We ran ωB97M-V/SMD//B3LYP-D4 on the aqueous cleavage of the Si-O bond of Si(OH)3-OB(OH)3⁻ (a cluster model of borosilicate glass) by water (helped by NH3) (associative alternative to the lowest reaction path identified, at 1 M etchant with 3 more explicit waters) (remark: this method missed its lab check) and found that its Gibbs energy barrier at 25 °C (largest rise from the reactants or any minimum reached first) is 65.9 kJ/mol.

When aqueous-phase Si–O bond scission by H3PO4 + H3O⁺ in the SiO2 model cluster Si(OSiH3)(OH)2-OH (3 further explicit H2O molecules, [etchant] 1 M, preassociated, second alternative path, associative pathway) is calculated with r2SCAN-D4/SMD//B3LYP-D4 (remark: this method missed its lab check), the Gibbs energy barrier at 25 °C (largest rise from the reactants or any minimum reached first) is 65.5 kJ/mol.

We ran ωB97M-V/SMD//B3LYP-D4 on the aqueous cleavage of the Si-Si bond of SiH(OH)-Si on an edge of a ten-atom cage cut from silicon and capped with H, as on a (100) face (a cluster model of silicon) by HF with H3O⁺ (3 further explicit waters, etchant at 1 mol/L, its parts already together, an alternative to the lowest path found, associative path) (remark: this method missed its lab check) and found that its Gibbs energy barrier at 25 °C (largest rise from the reactants or any minimum reached first) is 98.6 kJ/mol.

When the reaction Si(CH3)(OH)2-NHSiH3 + HF + H3PO4 (aq, Si-N cleavage, SiCN cluster model) (associative route in 1 M pre-associated etchant with 3 extra explicit solvent waters) is calculated with PBE0-D3(BJ)/SMD//B3LYP-D4 (remark: this method missed its lab check; ωB97M-V's Si-N barriers are far below those from measured etch rates), the Gibbs energy barrier at 25 °C (largest rise from the reactants or any minimum reached first) is 33.6 kJ/mol and the log10 of the Eyring rate per bond in s⁻¹ (25 °C, 1 mol/L of preassociated etchant) is 6.9.

When water-induced splitting of the B(OH)2-OSi(OH)3 cluster (borosilicate glass model) at its B-O linkage in aqueous medium (with 1 more explicit water, in pure H2O, adduct-forming associative path) is calculated with r2SCAN-D4/SMD//B3LYP-D4 (remark: this method missed its lab check), the Gibbs energy barrier at 25 °C (largest rise from the reactants or any minimum reached first) is 70.7 kJ/mol and the log10 of the Eyring rate per bond in s⁻¹ (25 °C, in pure water) is 0.4.

When the aqueous cleavage of the Sc-N bond of ScF2(H2O)-NHSc(OH)2(H2O) (a cluster model of ScN) by H2O2 (keeping its O-O bond) (3 further explicit waters, etchant at 1 mol/L, an alternative to the lowest path found, a path on which the metal first binds the new group) is calculated with ωB97M-V/C-PCM//B3LYP-D4 (remark: this method missed its lab check; the metal has fewer neighbors than in many solids, so may react far more easily than its film; the metal may hold too few waters; ωB97M-V's barriers on metals are below measured ones; forms with a further bridge, which can be much lower, were left out), the Gibbs energy barrier at 25 °C (largest rise from the reactants or any minimum reached first) is 61.2 kJ/mol.

When the aqueous cleavage of the Si-Ge bond of SiF3-Ge(SiH3)3 (a cluster model of SiGe) by HF2⁻ (3 further explicit waters, etchant at 1 mol/L, associative path) is calculated with ωB97M-V/C-PCM//B3LYP-D4 (remark: this method missed its lab check; the vibrations don't confirm a saddle; ωB97M-V's barriers for Ge and SiGe are far above those from measured etch rates), the Gibbs energy barrier at 25 °C (largest rise from the reactants or any minimum reached first) is 27.6 kJ/mol and the log10 of the Eyring rate per bond in s⁻¹ (25 °C, 1 mol/L of etchant) is 8.0.

We ran LC-ωPBE-D3(BJ)/SMD//B3LYP-D4 on the aqueous oxidation of the Si(OH)F-Si back bond at an edge site of an H-capped Si10 cluster modelling silicon (100), by H2O2 with F⁻ (3 additional explicit water molecules, 1 M preassociated etchant, stepwise oxidation) (remark: this method missed its lab check) and found that its Gibbs energy barrier at 25 °C (largest rise from the reactants or any minimum reached first) is 62.8 kJ/mol and its log10 of the Eyring rate per bond in s⁻¹ (25 °C, 1 mol/L of preassociated etchant) is 1.8.

When aqueous-phase rupture of the Si-H bond of the Si model Si(SiH3)F2-H by F⁻ accompanied by NH4⁺ (associative route in 1 M pre-associated etchant with 3 extra explicit solvent waters) is calculated with ωB97M-V/SMD//B3LYP-D4 (remark: this method missed its lab check), the Gibbs energy barrier at 25 °C (largest rise from the reactants or any minimum reached first, even off the path) is 89.6 kJ/mol and the log10 of the Eyring rate per bond in s⁻¹ (25 °C, 1 mol/L of preassociated etchant) is -2.9.

When the aqueous cleavage of the Si-O bond of Si(OSiH3)3-OH (a cluster model of SiO2) by water (helped by NH4⁺) (3 further explicit waters, etchant at 1 mol/L, an alternative to the lowest path found, associative path) is calculated with PBE0-D3(BJ)/SMD//B3LYP-D4 (remark: this method missed its lab check), the Gibbs energy barrier at 25 °C (largest rise from the reactants or any minimum reached first) is 91.0 kJ/mol.

When Sn-O bond breaking by aqueous H2O2 in the SnF3-OSi(OH)3 cluster model of Sn silicate without splitting the etchant's O-O bond (with 3 extra explicit water molecules and 1 M etchant, route where the new group first attaches to the metal) is calculated with ωB97M-V/C-PCM//B3LYP-D4 (remark: this method missed its lab check; the metal has fewer neighbors than in many solids, so may react far more easily than its film; the metal may hold too few waters; ωB97M-V's barriers on metals are below measured ones; forms with a further bridge, which can be much lower, were left out), the Gibbs energy barrier at 25 °C (largest rise from the reactants or any minimum reached first) is 57.1 kJ/mol and the log10 of the Eyring rate per bond in s⁻¹ (25 °C, 1 mol/L of etchant) is 2.8.

When the aqueous oxidation of the Si-Si bond of SiH(SiH3)(OH)-SiH3 (a cluster model of silicon) by ClO⁻ (3 further explicit waters, etchant at 1 mol/L, an alternative to the lowest path found, multistep oxidation) is calculated with ωB97M-V/SMD//B3LYP-D4 (remark: this method missed its lab check; only the oxidant's O transfer was searched, and its Cl transfer may be much faster), the Gibbs energy barrier at 25 °C (largest rise from the reactants or any minimum reached first) is 43.6 kJ/mol.

We ran ωB97M-V/C-PCM//B3LYP-D4 on the aqueous cleavage of the Si-O bond of Si(OH)3-OAl(OH)2(H2O) (a cluster model of a silicate of Al) by HF (3 further explicit waters, etchant at 1 mol/L, associative path) (remark: this method missed its lab check; the metal has fewer neighbors than in many solids, so may react far more easily than its film; the metal may hold too few waters; forms with a further bridge, which can be much lower, were left out) and found that its Gibbs energy barrier at 25 °C (largest rise from the reactants or any minimum reached first) is 52.6 kJ/mol and its log10 of the Eyring rate per bond in s⁻¹ (25 °C, 1 mol/L of etchant) is 3.6.

We ran PBE0-D3(BJ)/SMD//B3LYP-D4 on the aqueous oxidation of the Ge-Si bond of Ge(SiH3)3-SiH3 (a cluster model of SiGe) by H2O2 with F⁻ (3 further explicit waters, etchant at 1 mol/L, its parts already together, multistep oxidation) (remark: this method missed its lab check; ωB97M-V's barriers for Ge and SiGe are far above those from measured etch rates) and found that its Gibbs energy barrier at 25 °C (largest rise from the reactants or any minimum reached first) is 84.8 kJ/mol and its log10 of the Eyring rate per bond in s⁻¹ (25 °C, 1 mol/L of preassociated etchant) is -2.1.

We ran ωB97M-V/C-PCM//B3LYP-D4 on the aqueous oxidation of the Si-C bond of SiF3-CH2SiH3 (a cluster model of SiC or SiCO) by H2O2 with F⁻ (3 further explicit waters, etchant at 1 mol/L, its parts already together, multistep oxidation) (remark: this method missed its lab check; probably too high, as this functional overestimates saddles with a long O-O bond) and found that its Gibbs energy barrier at 25 °C (largest rise from the reactants or any minimum reached first) is 113.6 kJ/mol and its log10 of the Eyring rate per bond in s⁻¹ (25 °C, 1 mol/L of preassociated etchant) is -7.1.

When the aqueous oxidation of the Si-Ge bond of SiH2(GeH3)-GeH3 (a cluster model of SiGe) by HO2⁻ (no further explicit waters, etchant at 1 mol/L, an alternative to the lowest path found, multistep oxidation) is calculated with PBE0-D3(BJ)/SMD//B3LYP-D4 (remark: this method missed its lab check; rough, as a constrained structure stands in for a saddle; with so few waters the barrier may be far off; ωB97M-V's barriers for Ge and SiGe are far above those from measured etch rates), the Gibbs energy barrier at 25 °C (largest rise from the reactants or any minimum reached first) is 42.3 kJ/mol.